DFT results

Formula & Space group & Case & Functional & Remark & Result \\
\hline
Si$_{42}$C$_{10}$O$_{64}$ model of amorphous silicon oxycarbide containing 9 at.% carbon and no hydrogen & - & reaction Si-O + HF → Si-F + H-O of one molecule with one Si-O bond, single site chosen for low product energy, bond length: 1.68 Å, attacked Si coordination: 3 O + 1 C, leaving O coordination: 2 Si, bond angle at that O: 125° & rev-vdW-DF2 on r2SCAN+rVV10 geometries & not checked against measurements; the glass is a bond-switching model & energy of the unreacted molecule adjacent to the bond vs. the isolated molecule and guest-free glass -0.38 eV \\
N dangling bond (backed by three Al) with added H near the interface of Al2O3 on Al0.25Ga0.75N(0001) & - & at a depth of 1.3 Å in Al$_{0.25}$Ga$_{0.75}$N, measured from interface 2 between its N face (000$\bar{1}$) and Al$_{2}$O$_{3}$ & HISS & one site in one model; shallow levels aren't counted; a lower structure may be missing & q (E$_{VBM}$ ≤ E$_{F}$ ≤ E$_{CBM}$, Al$_{0.25}$Ga$_{0.75}$N) 0.00 e \\
(111)-cut slab of cubic HfO$_{2}$ (P$\bar{4}$3m) with 5 cationic layers and vacuum on both sides & - & 44 Å² surface cell, 1 HF added to each of the top and bottom faces & r2SCAN+rVV10 & not checked against measurements; the film left that phase as it relaxed, and what it became depends on the search & mean cation–OH bond distance for 2-fold coordinated OH at the surface 2.21 Å; average Bader charge on surface OH groups coordinated to 2 metal atoms -0.69 e \\
gaseous MoOCl(OMe) & - & name: chloro(methoxo)oxomolybdenum & ωB97X-D3(BJ) & - & min. Mo-O distance (centre to ligand) 1.654 Å; longest Mo–O distance from the central atom to a ligand 1.866 Å; Mo-Cl internuclear distance 2.289 Å; minimum bond angle θ(Cl–Mo–O) 115 °; largest chlorine–molybdenum–oxygen bond angle 117 °; θ_O-Mo-O 128 ° \\
gaseous V(SH)4⁻ & - & triplet, anion of: tetrakis(sulfanyl)vanadium & B2GP-PLYP-D3(BJ)//ωB97X-D3(BJ) & the singlet is spin-contaminated, so the true gap is probably about twice this & E(singlet) − E(triplet) 0.57 eV \\
Si(110), with one H on each top Si atom & - & band of the antisymmetric Si-C stretch of CH3 bonded to Si (mixed with the rock of CH3 bonded to Si; one mode per cell) at the reacting site after the step Si-H* + SiMe3(NMe2) → Si-SiMe3* + HNMe2, 1.3 nm² cell & r2SCAN+rVV10 & the product may have lower forms & harmonic normal-mode frequency 688 cm-1; harmonic wavenumber with deuterium substituted for hydrogen 547 cm-1 \\
amorphous HfO2 on monolayer MoS2 & - & O atom (bonded to 4 Hf at 2.06 to 2.44 Å; 4.2 Å from the defect's centre; 4.0 Å into the amorphous HfO2 from the interface) at an O vacancy (charge +2; 6.1 Å into the amorphous HfO2 from the interface) in a stack & r2SCAN ΔSCF on HSE06+D3(BJ) geometries & atoms' shifts narrowly missed their lab check; one small model of the interface; includes a wider rearrangement of the stack & O 1s binding energy shift relative to the average inside the defect-free amorphous HfO$_{2}$ 0.63 eV \\
wurtzite gallium(III) nitride & P6$_{3}$mc & interstitial Fe (Fe$_{i}$), charge +2, spin 2, about Cs symmetry, nucleus: Ga with 4 N at 1.85 to 2.07 Å and 1 Fe at 2.40 Å, 2.4 Å from the atom with the most spin, mean of 2 alike & r2SCAN on HSE06 geometries & - & nuclear quadrupole coupling constant (NQCC) of gallium-69 -46.1 MHz; spin density integrated over the atom's Voronoi cell -0.001 electrons \\
wurtzite Al$_{0.67}$Sc$_{0.33}$N with 2.08% Si on the cation sublattice and 2.08% C on the anion sublattice & - & unstressed, disorder represented by a single Al$_{31}$Sc$_{16}$SiCN$_{47}$ quasirandom cell & LDA & not checked against measurements & lattice parameter a 3.248 Å; c-axis length 4.908 Å \\
reaction Ir(CH2CHCHCH2)Cp(g) + 5/8 CH3OH(g) → Ir(s) + 9/4 CH2CHCHCH2(g) + 5/8 CO(g) & - & - & optB88-vdW//rev-vdW-DF2 & this method missed its lab check, putting depositions too far uphill & electronic energy change of the reaction, ΔE 0.10 eV; Gibbs free energy of reaction at 200 °C and 1 bar partial pressure of each gas -1.18 eV; Gibbs free energy of reaction at 300 °C and 1 bar partial pressure of each gas -1.43 eV; Gibbs free energy of reaction at 400 °C and 1 bar partial pressure of each gas -1.67 eV \\
bimolecular gas-phase addition step SiH$_{4}$ + MoO$_{2}$F$_{2}$ → Mo(SiH$_{3}$O)(OH)F$_{2}$ & - & - & ωB97X-D3(BJ) & - & partial charge on the product's molybdenum atom (Hirshfeld scheme) 0.94 e; partial charge on the product's silicon atom (Hirshfeld scheme) 0.39 e \\
amorphous ternary In-Nb-O oxide, In:Nb = 5:1 by atom count & - & - & r2SCAN & a learned potential made the glass; not checked against measurements & percentage of 2-coordinated O 6 %; percentage of 3-coordinated O 53 %; percentage of 4-coordinated O 40 %; percentage of 5-coordinated O 0 % \\
clean Ru(0001) & - & surface Ru atom (bonded to 9 Ru, and to W of the adsorbate; 0.1 Å below the adsorbate-free surface's top heavy atom) beside intact adsorbed WCl5, coverage 0.99 × 10¹⁴ cm⁻² & RPBE ΔSCF on r2SCAN+rVV10 geometries & its lab check passed, but had no case like this; at best metastable, as a reacted form is lower & Ru 3d5/2 core-level binding energy relative to E$_{F}$ (calibrated against one experimental peak) 279.73 eV; Ru 3d5/2 core-level shift with respect to the substrate line -0.26 eV \\
amorphous In-Zn oxide (In:Zn = 1:3) & - & In atom (with a share of the trapped electrons; neighbours O at 2.14, 2.20, 2.20, 2.23 and 2.31 Å; nearest metal Zn at 3.02 Å; 4.45 Å from the defect) at interstitial H (charge -1; as a hydroxyl; nearest metals Zn at 2.3 Å, Zn at 2.4 Å, In at 2.7 Å, Zn at 2.7 Å and Zn at 2.8 Å) & r2SCAN ΔSCF & not checked against measurements; a learned potential made the glass; it may ionize in a larger cell; metals trap two of the electrons, and in HSE06 such forms are almost never as stable as charge +1; without the cell's charged background, about 0.2 eV higher per unit of positive charge & XPS chemical shift ΔE$_{b}$ of the In 3d level relative to its mean in the defect-free film -0.18 eV \\
amorphous In2O3 & - & O atom (neighbours In at 2.12 Å (which has 5 O), In at 2.15 Å (5 O), In at 2.15 Å (4 O), In at 2.52 Å (6 O); 2.73 Å from the defect) at an O vacancy (charge +1; the missing O was bonded to 3 In; nearest metals In at 1.9 Å, In at 2.0 Å, In at 2.9 Å, In at 3.6 Å and In at 3.7 Å) & HSE06 on r2SCAN geometries & a learned potential made the glass; it may ionize in a larger cell; this form is never the stable one in HSE06 & spin-up minus spin-down s-electron count in the atomic PAW sphere 0.008 electrons; p-electron spin moment of the atom within its PAW sphere 0.038 electrons \\
gaseous CF2Br2 & - & name: dibromodifluoromethane & r2SCAN-D4//ωB97X-D3(BJ) & - & adiabatic ionisation energy 10.33 eV \\